First-principles data

vacuum-separated ZrO₂ (-111) slab containing 6 cation layers and constructed from the monoclinic structure (space group P21/c), with 2 H2O taken up on each face, doped with 1 Ti for Zr per 44 Å² cell, dopants in the middle layers by one-shot HSE06 on r²SCAN+rVV10 orbitals and geometries (remark: not checked against measurements) → solution energy (taking up rutile TiO2 and giving off monoclinic ZrO2) 0.452 eV per Ti
isolated slab with 6 metal-atom layers built from bulk P42/nmc HfO₂ in the (101) orientation, indexed on a 3.6 × 3.6 × 5.2 Å cell, with 2 H2O taken up on each face, doped with 1 Ti for Hf per 45 Å² cell, dopants in the second cation layer at the face with the lower vacuum level before doping by one-shot HSE06 on r²SCAN+rVV10 orbitals and geometries (remark: not checked against measurements; the doped film is only metastable) → solution energy (taking up rutile TiO2 and giving off monoclinic HfO2) 0.010 eV per Ti